Formula	Case	Method	Remark	Result
O vacancy near the interface between monoclinic ZrO2(001) and amorphous SiO2, ZrO2 on top	5.9 Å into the monoclinic ZrO2 from interface 1, at a site bonded to 3 Zr	HSE06	one site in one model; this method missed its lab check	one third of the trace of the 91Zr hyperfine tensor A, atom with the most spin, charge state -1 13.6 MHz
V_O defect in the interface region of a-ZrO2 on a-Al2O3	0.6 Å into the amorphous ZrO2 from interface 2, at a site bonded to 1 Al + 3 Zr	HSE06	one site in one model; this method missed its lab check	one third of the trace of the 91Zr hyperfine tensor A, atom with the most spin, charge state +1 -111.2 MHz